DFT results

A surface Ti atom (bonded to 5 N, and to N of the adsorbate; 0.1 Å below the adsorbate-free surface's top heavy atom) beside the adsorbed product of the step SiH2(NHtBu)2 → SiH2(NHtBu)* + NHtBu* on pristine TiN (100) facet (coverage 0.86 per nm²) was studied in RPBE ΔSCF on r2SCAN+rVV10 geometries (remark: its lab check passed, but had no case like this; the program warned about the relaxation's electronic state; its calibration, in a metal, may not carry over; the product may have lower forms), where its Ti 2p3/2 binding energy (referenced to the Fermi level, calibrated to one measured line) equals 454.74 eV.

Within PBEsol ΔSCF on r2SCAN+rVV10 geometries, a surface Ti atom (bonded to 5 O, and to C of the adsorbate; 0.7 Å below the adsorbate-free surface's top heavy atom) beside intact adsorbed pyrrole on clean (101)-oriented anatase-type TiO$_2$ surface (coverage 0.86 per nm²) (remark: its calibration, in a metal, may not carry over; less sure, as electrons probably drifted into a level that the hole pulls down; less sure for a transition metal in a compound) is found to have an E$_B$(Ti 2p3/2) (adsorbate-free surface E$_{vac}$ = 0, calibrated to one experimental line) of 462.89 eV.